Calculated properties

ZrNH (P4/nmm, No. 129); DFT (r2SCAN); volume 11.7 Å³ per atom
Pb2Bi2Te5 (P-3m1, No. 164); rev-vdW-DF2; volume 34.2 Å³ per atom
YSH (P-6m2, No. 187); DFT-PBEsol; volume 14.6 Å³ per atom
Mg7Ga (P-6m2, No. 187); DFT (r2SCAN); volume 21.3 Å³ per atom